Calculated properties

Calculations on the band of the wag of NH2 bonded to Mo (one mode per cell) at the reacting site after the step O-MoOCl3* + NH3 → O-MoOCl2(NH2)* + HCl (earlier: MoOCl4 binds at O-H and loses Cl as HCl) on OH-terminated α-cristobalite SiO2(101) with 4.9 single Si-OH groups per nm² (A_cell = 1.6 nm²) with PBEsol (remark: not checked against measurements; the product may have lower forms; rough, from few k-points) yield an IR intensity per cell summed over both in-plane directions of 100 km/mol.
Calculations on the band of the wag of NH2 bonded to Si (4 modes per cell) at the reacting site before the step N-H* + MoO2Cl2 → N-MoO2Cl* + HCl on silicon (100)-(2×1) surface with one NH2 group and one hydrogen atom per dimer and the groups lined up on one side of the row (A_cell = 1.2 nm²) with rev-vdW-DF2 (remark: not checked against measurements) yield an IR intensity per cell from the dynamic dipole normal to the surface of 190 km/mol.
Calculations on the band of the C-H stretch of CH3 bonded to Si (the higher in wavenumber of 2 such; one mode per cell) at the reacting site after the step SiMe3(NMe2) → SiMe3* + NMe2* on adsorbate-free β-Si3N4(0001) surface (A_cell = 1.5 nm²) with PBEsol (remark: not checked against measurements; the product may have lower forms) yield an IR intensity per cell from the dynamic dipole normal to the surface of 0.0 km/mol.